{"compound": "CaBa4Te5", "space_group": "R-3m, #166", "system": "biaxial ε∥ = -1.5%, (0001) plane", "method": "MVS", "computed band gap [eV]": 2.2}
{"compound": "SnSe", "system": "2D slab, biaxially strained in plane by +3%", "method": "DFT-LDA", "remark": "without LO-TO splitting", "highest zone-center phonon frequency [cm-1]": 208}
{"compound": "GaLi2Ba", "space_group": "R-3m, #166", "method": "vdW-DF-C09", "elastic Debye temperature [K]": 188.8}
{"compound": "CH8N4O4Se", "space_group": "P-1, #2", "method": "r2SCAN+D3(BJ)", "formation energy [eV/atom]": -0.5}
{"compound": "SrO", "space_group": "P63/mmc", "system": "+2% biaxial strain in the (11-20) plane", "method": "HSE06 hybrid DFT", "computed band gap [eV]": 4.4, "observed": "unstrained SrO (Fm-3m): band gap 5.77 eV"}
{"compound": "SnMg2SiAs4", "space_group": "I-4, #82", "method": "PET-MAD-S 1.6 (machine-learned potential)", "volume [Å³/atom]": 26}
{"compound": "In2SrBa2As4", "space_group": "C2/m, #12", "system": "biaxial ε∥ = +0.8%, (001) plane", "method": "GGA-PBEsol", "computed band gap [eV]": 0.0}
{"compound": "LaAs2O4I", "space_group": "P4/mmm, #123", "method": "GGA-PBEsol", "density of states within about 0.2 eV of the Fermi level [states/eV per atom]": 0.054}
{"compound": "VB4", "space_group": "Immm, #71", "method": "r2SCAN meta-GGA", "density of states within about 0.2 eV of the Fermi level [states/eV per atom]": 0.317}
{"compound": "Tl2ZnTa", "space_group": "P4/mmm, #123", "method": "MS2", "computed band gap [eV]": 0.0}
{"compound": "CCl3F3Si", "space_group": "C2/m, #12", "system": "pressurized to 1 GPa", "method": "rVV10", "mean electron effective mass [m_e]": 1.90}
{"compound": "Pb2HgCa4", "space_group": "R-3m, #166", "method": "r2SCAN meta-GGA", "formation energy [eV/atom]": -0.7}